Calculated properties

Task: estimate the hybrid DFT (HSE06) result for electrons in RbErO2 in R-3m.
Answer: Seebeck coefficient at 600 K and a carrier concentration of 1e+18 cm⁻³ -615 uV/K, Seebeck coefficient at 600 K and a carrier concentration of 1e+19 cm⁻³ -418 uV/K, Seebeck coefficient at 600 K and a carrier concentration of 1e+20 cm⁻³ -226 uV/K and Seebeck coefficient at 600 K and a carrier concentration of 1e+21 cm⁻³ -80 uV/K

Q: What does HSE06 + SOC give for holes in AgYSrTe₂S in No. 63?
A: The Seebeck coefficient at 600 K and a carrier concentration of 1e+18 cm⁻³ is 561 uV/K, the Seebeck coefficient at 600 K and a carrier concentration of 1e+19 cm⁻³ is 366 uV/K, the Seebeck coefficient at 600 K and a carrier concentration of 1e+20 cm⁻³ is 185 uV/K and the Seebeck coefficient at 600 K and a carrier concentration of 1e+21 cm⁻³ is 47 uV/K.

Task: estimate the HSE06 + SOC result for electron carriers in langasite-type STGS.
Answer: Seebeck coefficient at 600 K and a carrier concentration of 1e+18 cm⁻³ -549 uV/K, Seebeck coefficient at 600 K and a carrier concentration of 1e+19 cm⁻³ -353 uV/K, Seebeck coefficient at 600 K and a carrier concentration of 1e+20 cm⁻³ -176 uV/K and Seebeck coefficient at 600 K and a carrier concentration of 1e+21 cm⁻³ -63 uV/K

Task: estimate the HSE06 + SOC result for holes in CdBeTe₂ (cadmium beryllium telluride) in No. 122.
Answer: Seebeck coefficient at 600 K and a carrier concentration of 1e+18 cm⁻³ 553 uV/K, Seebeck coefficient at 600 K and a carrier concentration of 1e+19 cm⁻³ 356 uV/K, Seebeck coefficient at 600 K and a carrier concentration of 1e+20 cm⁻³ 175 uV/K and Seebeck coefficient at 600 K and a carrier concentration of 1e+21 cm⁻³ 60 uV/K

Task: estimate the r2SCAN + SOC result for electron carriers in Cd₅OS₄ in No. 119.
Answer: Seebeck coefficient at 600 K and a carrier concentration of 1e+18 cm⁻³ -343 uV/K, Seebeck coefficient at 600 K and a carrier concentration of 1e+19 cm⁻³ -162 uV/K and Seebeck coefficient at 600 K and a carrier concentration of 1e+20 cm⁻³ -51 uV/K

Task: estimate the r2SCAN + SOC result for electron carriers in Cu₂MgSnTe₄ (copper magnesium tin telluride) in No. 121 (remark: The undoped crystal's own electrons and holes change the coefficient by 10 μV/K or more up to 10¹⁹ per cm³ at 600 K and up to 10²⁰ at 900 K, and the second set's often at heavier doping and lower temperature too. Those values hang on the gap, and on giving electrons and holes the same relaxation time. r2SCAN usually makes a gap too narrow. HSE06 gives these bands a gap of 0.75 eV).
Answer: Seebeck coefficient at 600 K and a carrier concentration of 1e+18 cm⁻³ -136 uV/K, Seebeck coefficient at 600 K and a carrier concentration of 1e+19 cm⁻³ -272 uV/K, Seebeck coefficient at 600 K and a carrier concentration of 1e+20 cm⁻³ -145 uV/K and Seebeck coefficient at 600 K and a carrier concentration of 1e+21 cm⁻³ -67 uV/K

Q: What does r2SCAN + SOC give for electron carriers in rhombohedral bismuth (remark: The undoped crystal's own electrons and holes change the coefficient by 10 μV/K or more up to 10¹⁹ per cm³ at 300 K, up to 10¹⁹ at 600 K and up to 10²⁰ at 900 K, and the second set's often at heavier doping and lower temperature too. Those values hang on the overlap, and on giving electrons and holes the same relaxation time. r2SCAN can close a real gap. HSE06 gives these bands no gap)?
A: The Seebeck coefficient at 600 K and a carrier concentration of 1e+18 cm⁻³ is -36 uV/K, the Seebeck coefficient at 600 K and a carrier concentration of 1e+19 cm⁻³ is -56 uV/K, the Seebeck coefficient at 600 K and a carrier concentration of 1e+20 cm⁻³ is -86 uV/K and the Seebeck coefficient at 600 K and a carrier concentration of 1e+21 cm⁻³ is -93 uV/K.

Q: What does HSE06 + SOC give for electron carriers in Na₂UF₈ (sodium uranium fluoride) in No. 139 (remark: The electrons are so heavy that they may hop rather than move in bands, which the calculation assumes)?
A: The Seebeck coefficient at 600 K and a carrier concentration of 1e+18 cm⁻³ is -872 uV/K, the Seebeck coefficient at 600 K and a carrier concentration of 1e+19 cm⁻³ is -673 uV/K, the Seebeck coefficient at 600 K and a carrier concentration of 1e+20 cm⁻³ is -475 uV/K and the Seebeck coefficient at 600 K and a carrier concentration of 1e+21 cm⁻³ is -274 uV/K.

Q: What does r2SCAN + SOC give for holes in RuPS in No. 14 (remark: The undoped crystal's own electrons and holes change the coefficient by 10 μV/K or more up to 10¹⁸ per cm³ at 600 K and up to 10¹⁹ at 900 K, and the second set's often at heavier doping and lower temperature too. Those values hang on the gap, and on giving electrons and holes the same relaxation time. r2SCAN usually makes a gap too narrow. HSE06 gives these bands a gap of 1.23 eV)?
A: The Seebeck coefficient at 600 K and a carrier concentration of 1e+18 cm⁻³ is 588 uV/K, the Seebeck coefficient at 600 K and a carrier concentration of 1e+19 cm⁻³ is 456 uV/K, the Seebeck coefficient at 600 K and a carrier concentration of 1e+20 cm⁻³ is 270 uV/K and the Seebeck coefficient at 600 K and a carrier concentration of 1e+21 cm⁻³ is 133 uV/K.

Q: What does r2SCAN + SOC give for electron carriers in CaRh₂Si₂ (calcium rhodium silicide) in No. 139 (remark: The undoped crystal's own electrons and holes change the coefficient by 10 μV/K or more up to 10²¹ per cm³ at 300 K, up to 10²¹ at 600 K and up to 10²¹ at 900 K, and the second set's often at heavier doping and lower temperature too. Those values, of which some even have their sign reversed, hang on the overlap, and on giving electrons and holes the same relaxation time. HSE06 gives these bands no gap)?
A: The Seebeck coefficient at 600 K and a carrier concentration of 1e+18 cm⁻³ is 0 uV/K, the Seebeck coefficient at 600 K and a carrier concentration of 1e+19 cm⁻³ is 0 uV/K, the Seebeck coefficient at 600 K and a carrier concentration of 1e+20 cm⁻³ is 0 uV/K and the Seebeck coefficient at 600 K and a carrier concentration of 1e+21 cm⁻³ is 0 uV/K.

Q: What does HSE06 + SOC give for electrons in Cu2O in P21/m?
A: The Seebeck coefficient at 600 K and a carrier concentration of 1e+18 cm⁻³ is -306 uV/K, the Seebeck coefficient at 600 K and a carrier concentration of 1e+19 cm⁻³ is -174 uV/K and the Seebeck coefficient at 600 K and a carrier concentration of 1e+20 cm⁻³ is -67 uV/K.

Q: What does HSE06 + SOC give for holes in potassium yttrium borohydride in No. 63?
A: The Seebeck coefficient at 600 K and a carrier concentration of 1e+18 cm⁻³ is 782 uV/K, the Seebeck coefficient at 600 K and a carrier concentration of 1e+19 cm⁻³ is 584 uV/K, the Seebeck coefficient at 600 K and a carrier concentration of 1e+20 cm⁻³ is 386 uV/K and the Seebeck coefficient at 600 K and a carrier concentration of 1e+21 cm⁻³ is 194 uV/K.

Task: estimate the r2SCAN + SOC result for electron carriers in YBiB₂O₆ in No. 148.
Answer: Seebeck coefficient at 600 K and a carrier concentration of 1e+18 cm⁻³ -750 uV/K, Seebeck coefficient at 600 K and a carrier concentration of 1e+19 cm⁻³ -551 uV/K, Seebeck coefficient at 600 K and a carrier concentration of 1e+20 cm⁻³ -354 uV/K and Seebeck coefficient at 600 K and a carrier concentration of 1e+21 cm⁻³ -164 uV/K

Q: What does HSE06 + SOC give for electron carriers in AuLaBaSe₂S in No. 63?
A: The Seebeck coefficient at 600 K and a carrier concentration of 1e+18 cm⁻³ is -565 uV/K, the Seebeck coefficient at 600 K and a carrier concentration of 1e+19 cm⁻³ is -369 uV/K, the Seebeck coefficient at 600 K and a carrier concentration of 1e+20 cm⁻³ is -188 uV/K and the Seebeck coefficient at 600 K and a carrier concentration of 1e+21 cm⁻³ is -60 uV/K.

Task: estimate the r2SCAN + SOC result for electrons in Ga3AlP4 in P-43m.
Answer: Seebeck coefficient at 600 K and a carrier concentration of 1e+18 cm⁻³ -617 uV/K, Seebeck coefficient at 600 K and a carrier concentration of 1e+19 cm⁻³ -420 uV/K, Seebeck coefficient at 600 K and a carrier concentration of 1e+20 cm⁻³ -231 uV/K and Seebeck coefficient at 600 K and a carrier concentration of 1e+21 cm⁻³ -94 uV/K

Task: estimate the r2SCAN + SOC result for electron carriers in barium peroxide in No. 64.
Answer: Seebeck coefficient at 600 K and a carrier concentration of 1e+18 cm⁻³ -776 uV/K, Seebeck coefficient at 600 K and a carrier concentration of 1e+19 cm⁻³ -577 uV/K, Seebeck coefficient at 600 K and a carrier concentration of 1e+20 cm⁻³ -379 uV/K and Seebeck coefficient at 600 K and a carrier concentration of 1e+21 cm⁻³ -184 uV/K

Q: What does HSE06 + SOC give for holes in Ba₂GeO₂S₂ in No. 11?
A: The Seebeck coefficient at 600 K and a carrier concentration of 1e+18 cm⁻³ is 683 uV/K, the Seebeck coefficient at 600 K and a carrier concentration of 1e+19 cm⁻³ is 485 uV/K, the Seebeck coefficient at 600 K and a carrier concentration of 1e+20 cm⁻³ is 286 uV/K and the Seebeck coefficient at 600 K and a carrier concentration of 1e+21 cm⁻³ is 90 uV/K.

Task: estimate the HSE06 + SOC result for holes in Sr2CaUO6 in P21/c.
Answer: Seebeck coefficient at 600 K and a carrier concentration of 1e+18 cm⁻³ 772 uV/K, Seebeck coefficient at 600 K and a carrier concentration of 1e+19 cm⁻³ 574 uV/K, Seebeck coefficient at 600 K and a carrier concentration of 1e+20 cm⁻³ 376 uV/K and Seebeck coefficient at 600 K and a carrier concentration of 1e+21 cm⁻³ 180 uV/K

Q: What does HSE06 + SOC give for electron carriers in BiZnF₅ (bismuth zinc fluoride) in No. 15?
A: The Seebeck coefficient at 600 K and a carrier concentration of 1e+18 cm⁻³ is -671 uV/K, the Seebeck coefficient at 600 K and a carrier concentration of 1e+19 cm⁻³ is -473 uV/K, the Seebeck coefficient at 600 K and a carrier concentration of 1e+20 cm⁻³ is -278 uV/K and the Seebeck coefficient at 600 K and a carrier concentration of 1e+21 cm⁻³ is -103 uV/K.

Q: What does r2SCAN + SOC give for holes in LiDyS₂ (lithium dysprosium sulfide) in No. 166?
A: The Seebeck coefficient at 600 K and a carrier concentration of 1e+18 cm⁻³ is 651 uV/K, the Seebeck coefficient at 600 K and a carrier concentration of 1e+19 cm⁻³ is 453 uV/K, the Seebeck coefficient at 600 K and a carrier concentration of 1e+20 cm⁻³ is 258 uV/K and the Seebeck coefficient at 600 K and a carrier concentration of 1e+21 cm⁻³ is 106 uV/K.

Q: What does HSE06 + SOC give for electron carriers in In₂AgAsTe₂ in No. 119?
A: The Seebeck coefficient at 600 K and a carrier concentration of 1e+18 cm⁻³ is -215 uV/K and the Seebeck coefficient at 600 K and a carrier concentration of 1e+19 cm⁻³ is -88 uV/K.

Q: What does r2SCAN + SOC give for holes in Ca₃Al₂Si₂ (calcium aluminum silicide) in No. 71 (remark: The undoped crystal's own electrons and holes change the coefficient by 10 μV/K or more up to 10²¹ per cm³ at 300 K, up to 10²¹ at 600 K and up to 10²¹ at 900 K, and the second set's often at heavier doping and lower temperature too. Those values, of which some even have their sign reversed, hang on the overlap, and on giving electrons and holes the same relaxation time. r2SCAN can close a real gap. HSE06 gives these bands no gap)?
A: The Seebeck coefficient at 600 K and a carrier concentration of 1e+18 cm⁻³ is -2 uV/K, the Seebeck coefficient at 600 K and a carrier concentration of 1e+19 cm⁻³ is -2 uV/K, the Seebeck coefficient at 600 K and a carrier concentration of 1e+20 cm⁻³ is -2 uV/K and the Seebeck coefficient at 600 K and a carrier concentration of 1e+21 cm⁻³ is -6 uV/K.

Task: estimate the HSE06 + SOC result for electron carriers in TaCu₃Te₂Se₂ in No. 35.
Answer: Seebeck coefficient at 600 K and a carrier concentration of 1e+18 cm⁻³ -695 uV/K, Seebeck coefficient at 600 K and a carrier concentration of 1e+19 cm⁻³ -497 uV/K, Seebeck coefficient at 600 K and a carrier concentration of 1e+20 cm⁻³ -302 uV/K and Seebeck coefficient at 600 K and a carrier concentration of 1e+21 cm⁻³ -116 uV/K

Q: What does r2SCAN + SOC give for holes in indium sulfide in No. 44?
A: The Seebeck coefficient at 600 K and a carrier concentration of 1e+18 cm⁻³ is 677 uV/K, the Seebeck coefficient at 600 K and a carrier concentration of 1e+19 cm⁻³ is 478 uV/K, the Seebeck coefficient at 600 K and a carrier concentration of 1e+20 cm⁻³ is 282 uV/K and the Seebeck coefficient at 600 K and a carrier concentration of 1e+21 cm⁻³ is 99 uV/K.